La3CeO4 [Amm2], at 15 GPa by GGA-PBE → unit-cell parameter a 3.789 Å, b lattice parameter 7.571 Å, cell parameter along the c axis 10.80 Å, ρ 6.654 g cm⁻³, mean nearest-neighbor separation 2.283 Å, mean bond length between the La site and its 4 nearest neighbours 2.370 Å
alpha-MoSi2, +0.8% [110] uniaxial strain by GGA-PBE → unit-cell parameter a 3.229 Å, cell parameter along the c axis 7.864 Å, ρ 6.162 g cm⁻³, mean nearest-neighbor separation 2.601 Å, shortest Si–neighbor distance in the first coordination shell 2.593 Å, longest Si–neighbour distance in the first coordination sphere 2.655 Å; vs experimental value: unstrained MoSi2 (I4/mmm): density 6.2 g/cm³ (ceramic, true density); unstrained MoSi2 (tetragonal, I4/mmm): a = 3.197 Å